Calculated properties

We ran PET-OMat-S (machine-learned potential) on L12 PdPt₃ and found that its bulk modulus B is 225 GPa.
We ran MACE-MPA-0 (machine-learned potential) on SrLuAuS3 [Cmcm] and found that its bulk modulus B is 55 GPa.
When hcp lead (initial structure: hcp) is calculated with PET-OMAD-S (machine-learned potential), the bulk modulus B is 40 GPa. In experiments on it, the bulk modulus is 46.63 GPa (hcp, high-pressure phase, extrapolated to zero pressure, diamond anvil XRD).
When intermetallic Ag₃Co [I4/mmm, #139] is calculated with PET-OMat-S (machine-learned potential) (remark: not the ground state), the bulk modulus B is 96 GPa.
We ran MACE-MPA-0 (machine-learned potential) on Ti6Ru2Zn3Cd [I4mm] and found that its bulk modulus B is 129 GPa.
We ran PET-OMat-S (machine-learned potential) on intermetallic CaLaCuGa [F4̄3m, #216] and found that its bulk modulus B is 48 GPa.
When AlInB₂P₄ [Pmm2, #25] is calculated with LDA, the bulk modulus B is 113 GPa.
We ran PET-OMat-S (machine-learned potential) on the scandium gold carbide Sc₂Au₂C [R3̄m, #166] and found that its bulk modulus B is 101 GPa.
When RhNiAl2 [Cmmm] is calculated with MACE-MPA-0 (machine-learned potential), the bulk modulus B is 186 GPa.
When Rb₂TeO₂F₄ [I4/m, #87] is calculated with SevenNet-l3i5 (machine-learned potential), the bulk modulus B is 10 GPa.
When intermetallic ZrAu₂Al [P6₃/mmc, #194] is calculated with PET-OMat-S (machine-learned potential), the bulk modulus B is 133 GPa.
We ran PBEsol on the cesium magnesium arsenide CsMg₄As₃ [P4/mmm, #123] and found that its bulk modulus B is 28 GPa.
When the titanium nickel germanide TiNiGe [Pnma, #62] is calculated with PET-OMAD-S (machine-learned potential), the bulk modulus B is 161 GPa.
When Ti2Ir3Al [P4/mmm] is calculated with PET-OMat-S (machine-learned potential), the bulk modulus B is 220 GPa.
When CaCoSn [P4/nmm] is calculated with HSE06, the bulk modulus B is 51 GPa.
We ran PBEsol on intermetallic Au₄In₇Cu [P4̄3m, #215] and found that its bulk modulus B is 75 GPa.